* C dangling bond back-bonded to three Si atoms near the interface of SiO2 on the polar (0001) and (000-1) faces of 4H-SiC, 0.8 Å into the 4H-SiC from interface 2, the C face, (000-1), of 4H-SiC against SiO2, total charge 0, reaction: C-H + HF → C-F + H2: DFT-r2SCAN (remark: one path at one site in one model; an end point may not be fully relaxed; not checked against measurements) transition-state energy relative to the isolated neutral passivated site and gas-phase HF 4.78 eV, E_final − [E(isolated neutral passivated site) + E(HF, gas)] 1.92 eV, reaction energy for infinitely separated reactants and products 1.86 eV
* an As dangling bond (backed by one Al, one Ga and one In) near the interface of Al2O3 on As-terminated In0.5Ga0.5As(001), 1.1 Å into the In0.5Ga0.5As from interface 1, the upper As-terminated (001) face of In0.5Ga0.5As against Al2O3, total charge 0, reaction: among the atoms of As-H + HF, a step that breaks As-H, Al-O and F-H and forms As-As, O-Al, O-Al, Al-O, Al-O and H-H: RPBE (remark: one path at one site in one model; a more direct path may be much lower; an end point may not be fully relaxed; may include a change elsewhere in the stack; no saddle lies above both ends; not checked against measurements) transition-state energy relative to the isolated neutral passivated site and gas-phase HF 0.92 eV